{"formula": "Cu1 Ga2 Tb1", "sg": "No. 63", "xc": "r2SCAN", "remark": "4f levels left out", "calculated band gap [eV]": 0.00}
{"formula": "(10-11)-oriented Fe3 Y1 surface", "sg": "No. 194", "xc": "r2SCAN", "surface energy γ [J/m2]": 1.78}
{"formula": "Cu3Ti-type Cu3Sn", "case": "interstitial Cu (Cu_i)", "xc": "r2SCAN", "binding energy of a single interstitial Cu atom [eV]": -1.82, "effective volume of one added copper atom [Å³]": 23.0, "total magnetic moment of the cell with one extra Cu atom relative to the pristine cell [μB]": 0.00}
{"formula": "(210)-oriented Nb1 Pd1 Si1 surface", "sg": "No. 62", "xc": "r2SCAN", "r²SCAN adsorption energy of H [eV]": -0.63, "ΔE_CO* (r2SCAN) [eV]": -1.641, "r2SCAN adsorption energy of H relative to that of CO [eV]": 1.01}
{"formula": "BiAsS3", "sg": "Pnma", "xc": "DD-r2SCANH with spin-orbit coupling", "calculated band gap [eV]": 1.51}
{"formula": "Ba2CdSe3", "sg": "Pnma", "xc": "HSE06", "calculated direct band gap [eV]": 2.59}
{"formula": "B15 Cu16 Ga1 Se32", "sg": "No. 82", "xc": "r2SCANh", "cell volume per atom [Å^3/atom]": 17.1}
{"formula": "C1 Ga1 Ti3", "sg": "No. 63", "case": "P interstitial defect (P_i)", "xc": "r2SCAN", "binding energy of a single interstitial P atom [eV]": -1.33, "effective volume of one added phosphorus atom [Å³]": 18.1, "total magnetic moment of the cell with one extra P atom relative to the pristine cell [μB]": 0.00}
{"formula": "(210)-oriented As1 Ti1 Zr1 surface", "sg": "No. 62", "xc": "r2SCAN+rVV10", "surface energy γ [J/m2]": 1.91}
{"formula": "(010)-oriented brownmillerite Sr2ScGaO5 surface", "xc": "r2SCAN", "ionization potential (IP) [eV]": 5.92}
{"formula": "C6 Fe1 Mn2 N6", "sg": "No. 162", "case": "interstitial Mn (Mn_i)", "xc": "r2SCAN", "binding energy of a single interstitial Mn atom [eV]": -1.95, "effective volume of one added manganese atom [Å³]": 5.5, "total magnetic moment of the cell with one extra Mn atom relative to the pristine cell [μB]": 3}
{"formula": "SrBi2Nb2O9", "sg": "Cmc21", "xc": "r2SCAN", "electronic part of the relative permittivity at the r²SCAN level": 5.43}
{"formula": "As7 Au8 O32 Ta1", "sg": "No. 5", "xc": "HSE06", "calculated band gap [eV]": 3.64}
{"formula": "Cu2 Sb2 Sr1", "sg": "No. 12", "xc": "r2SCAN", "magnetic moment per atom [μB per atom]": 0.00}
{"formula": "As2 Mg1 Zn2", "sg": "No. 164", "xc": "G0W0 with spin-orbit coupling", "calculated band gap [eV]": 0.79}
{"formula": "orthorhombic CdP2", "xc": "HSE06+D3", "magnetic moment per atom [μB per atom]": 0.00}